Computed values

[HSE06] ordered Sn₀.₈Ge₀.₂Te in No. 166 (remark: doubtful: it includes the strain energy of another functional's geometry): formation energy = -0.21 eV/atom